DFT results

| formula | space group | system | functional | remark | result |
|---|---|---|---|---|---|
| Ag3 Al2 Ga1 O6 | C2/m | - | vdW-DF2 | - | ΔE_mix vs. R-3m AgAlO2 and R-3m AgGaO2 3.986 meV atom⁻¹ |
| Ga1 Li1 S1 Se1 | I212121 | -1% biaxial strain in the (010) plane | PBEsol | without LO-TO splitting | top zone-centre optical mode 381 1/cm |
| Al3 Rh2 Ti1 | Pm | - | PBEsol | - | ΔE_f -0.64 eV/atom |
| NaTlCdTe2 | C2/m | - | optB88-vdW | - | mean atomic volume 33.6 Å^3/atom |
| Al3 N2 Sb1 | P3m1 | - | r2SCAN | - | ΔE_f -0.85 eV/atom |
| Au1 F6 Mg1 Na1 | P312 | - | r2SCAN | doubtful: the cells may be in different spin or electronic states, so their differences needn't come from the stated change; without LO-TO splitting | top zone-centre optical mode 445 1/cm |
| ZrGa2-type TiAl2 | - | - | HSE03 | - | lowest zone-centre optic mode frequency (negative when imaginary) 223.0 1/cm |
| Au2 Co1 Ru1 | I-4m2 | on the lattice of RuRhAu2 | r2SCAN+SOC | - | N(E) within ~0.2 eV of E_F 0.677 states/eV per atom; largest atomic spin magnetic moment 2.177 μB; maximum absolute local orbital moment 0.070 μB |